Simulation summary

1. MgZnO2 in #166, (11-20) surface plane, film thickness 6.0 Å: PBEsol surface formation energy 1.85 J m-2
2. GaAlPSb in #17: r2SCAN isotropic shear modulus μ (Hill approximation) 41.74 GPa, Hill-averaged Young's modulus 104.0 GPa, Poisson's ratio ν_H in the Hill approximation 0.245, calculated Vickers hardness (empirical relation) 6.302 GPa, longitudinal sound speed in the polycrystalline material 5.410 km/s, shear sound speed (polycrystalline) 3.142 km/s